- LuIn<sub>3</sub>O<sub>6</sub> in No. 206: r²SCAN bulk modulus K 165 GPa
- LiAl<sub>2</sub>AsS<sub>2</sub> in No. 119: r²SCAN+rVV10 net magnetization 0.00 μB/atom
- Cu2SiS3 in Cmc21: r²SCAN+rVV10 average volume per atom 17.2 Å3/atom
- RbCu<sub>2</sub>Al<sub>3</sub>O<sub>6</sub> in No. 166: HSE06 calculated band gap E<sub>g</sub> 2.84 eV
- AgV<sub>2</sub>O<sub>6</sub>(101) surface in No. 2, on: anion: r²SCAN+U H adsorption energy at an anion site -1.83 eV
- Gd<sub>12</sub>Al<sub>17</sub>Si<sub>3</sub>O<sub>45</sub>N<sub>3</sub> in No. 1: r²SCAN bulk modulus K 185 GPa
- V<sub>3</sub>Ni<sub>13</sub>Cu<sub>2</sub> in No. 65: r²SCAN formation energy -0.12 eV/atom
- calcite-type BaCO<sub>3</sub>(10-14) surface: r²SCAN+rVV10 specific surface energy 0.25 J m-2
- ScTaO<sub>4</sub> in No. 14: HSE06 calculated smallest valence-to-conduction band separation at the same k-point 4.75 eV, calculated energy gap including spin-orbit interaction 4.74 eV
- GaZr<sub>2</sub>NS<sub>2</sub> in No. 164: r²SCAN bulk modulus K 82 GPa
- BiMnSbSeS3 in Cmc21, scheme: MBD-FI, parts: layers: HSE06+MBD-FI (on r²SCAN+rVV10's structures) HSE06+MBD-FI exfoliation energy 22.2 meV Å⁻²
- GdBiZr<sub>6</sub>O<sub>16</sub> in No. 119: r²SCAN formation energy -3.31 eV/atom
- Ca<sub>4</sub>Cu<sub>3</sub>Ga in No. 38: r²SCAN ρ 3.58 g cm⁻³, ΔE vs. competing phases 28 meV per atom, E<sub>coh</sub> per atom 3.05 eV/atom, density of states at the Fermi level 0.51 per eV per atom
- Cr<sub>16</sub>SiB<sub>15</sub> in No. 38: PBEsol net magnetization 0.00 μB/atom
- Ag<sub>16</sub>PdTa<sub>14</sub>WO<sub>48</sub> in No. 148: r²SCANh ρ 9.23 g cm⁻³, ΔE vs. competing phases 18 meV per atom
- AlTi<sub>2</sub>O<sub>5</sub>F in No. 87: HSE06 calculated band gap E<sub>g</sub> 4.10 eV
- ScSF in No. 131: r²SCAN net magnetization 0.00 μB/atom
- LuCoGa(101) surface in No. 62: RPBE RPBE adsorption energy of N -0.92 eV
- FeB(010) surface in No. 63: r²SCAN E<sub>ad</sub> of O using r²SCAN -0.32 eV
- KBa<sub>7</sub>Hf<sub>8</sub>N<sub>16</sub> in No. 166: r²SCAN net magnetization 0.00 μB/atom
- Pt<sub>3</sub>Ag<sub>2</sub>Au<sub>4</sub>(001) surface in No. 8: r²SCAN specific surface energy 1.05 J m-2
- Zn4GaAl5Se12 in P1: HSE06 calculated smallest valence-to-conduction band separation at the same k-point 3.38 eV, calculated energy gap including spin-orbit interaction 3.15 eV
- BiNb<sub>3</sub>O<sub>10</sub> in No. 2: r²SCAN bulk modulus K 116 GPa
- Hf<sub>3</sub>TiC<sub>4</sub> in No. 221: r²SCAN bulk modulus K 245 GPa
- Ag24TcSb7O31F in P1: r²SCAN calculated band gap E<sub>g</sub> 0.00 eV
- Y<sub>3</sub>WO<sub>7</sub> in No. 63: r²SCAN+U ρ 6.50 g cm⁻³, ΔE vs. competing phases 15 meV per atom
- Rb<sub>2</sub>Lu<sub>2</sub>Ti<sub>3</sub>O<sub>10</sub> in No. 7: r²SCAN ρ 6.13 g cm⁻³, ΔE vs. competing phases 16 meV per atom, E<sub>coh</sub> per atom 6.36 eV/atom
- BaMg2CdGa2Ge2O10F2 in C2, carriers: electrons: HSE06 minimum eigenvalue of the electron effective mass tensor at the HSE06 level 0.39 m_e, HSE06 electron effective mass along the heaviest direction 0.43 m_e, assured DOS mass m<sub>d</sub>* for electrons from HSE06 0.40 m_e, HSE06 Fermi surface complexity factor for electrons 1, assured N<sub>v</sub>*K* for electrons (HSE06) 1, minimum same-k energy spacing from the lowest conduction band to the next near the conduction band minimum in HSE06 1.51 eV
- CoOs3Si4 in Im-3m: r²SCAN (remark: the magnetic order is undecided) net magnetization 0.11 μB/atom
- ZnHfO3 in R3c: HSE06 net magnetization 0.00 μB/atom
- Nd<sub>28</sub>C<sub>2</sub>O<sub>41</sub> in No. 2: r²SCAN bulk modulus K 128 GPa
- W<sub>7</sub>Mo(211) surface in No. 229: r²SCAN specific surface energy 3.65 J m-2